Calculated properties

| compound | symmetry | method | result |
|---|---|---|---|
| NiPdPt₄ | P4/mmm, No. 123 | r2SCAN meta-GGA | bare intraband plasma frequency ħω_p 6.94 eV; minimum unscreened plasma energy over polarizations 6.24 eV; plasmonic figure of merit −ε′/ε″ at 633 nm 0.92; opaque-surface solar absorptance α_sol 23 %; luminous transmittance T_lum for a 10 nm thin film 20 %; width of the hyperbolic frequency range 0.00 eV |
| SrAt₃ | P2₁/m, No. 11 | r²SCAN+rVV10 | bare intraband plasma frequency ħω_p 3.76 eV; minimum unscreened plasma energy over polarizations 0.09 eV; lowest bulk plasmon energy 3.03 eV; interband absorption edge 4.39 eV; width Δ(ħω) of the transparency band above the plasmon 1.36 eV; opaque-surface solar absorptance α_sol 62 % |
| ZrTa₂N | P4/nmm, No. 129 | r2SCAN meta-GGA | bare intraband plasma frequency ħω_p 4.65 eV; minimum unscreened plasma energy over polarizations 3.85 eV; lowest bulk plasmon energy 20.27 eV; plasmonic figure of merit −ε′/ε″ at 633 nm 0.47; opaque-surface solar absorptance α_sol 38 %; luminous transmittance T_lum for a 10 nm thin film 29 % |
| ScNi4Ir | F-43m | r2SCAN meta-GGA | bare intraband plasma frequency ħω_p 2.99 eV; plasmonic figure of merit −ε′/ε″ at 633 nm 0.28; opaque-surface solar absorptance α_sol 36 %; luminous transmittance T_lum for a 10 nm thin film 19 %; average interband ε₂ between 800 and 2500 nm 58 |